DFT (r2SCAN) gives tin substituting for tellurium in cubic ZnTe (defect charge of -2) a Sn displacement from the ideal lattice site of 0.01 Å.